compound	space group	case	theory	remark	result
rhombohedral LaAlO3	R-3c	Mg on Al's site next to a vacancy of O, in its lowest form at each charge	HSE06	rough, as the host's stress is far from linear; it may have changed its form; not checked against measurements	formation energy at -2% (001) biaxial strain relative to the unstrained crystal, charge state -1, Fermi level at the valence band maximum 138 meV
GaN	-	complex of a Fe atom occupying a Ga lattice site and a Ga monovacancy, lowest-energy configuration for each charge state	HSE06	the spin is unsure; it may have changed its form; not checked against measurements	change in defect formation energy at -2% biaxial strain in the (001) plane for charge state 0 73 meV
4H-SiC	P6_3mc, #186	complex of a Mg atom occupying a Si lattice site and a Si-on-C antisite defect, lowest-energy configuration for each charge state	HSE06	a charge isn't stable at this strain; not checked against measurements	change in defect formation energy at -2% biaxial strain in the (001) plane for charge state 0 1465 meV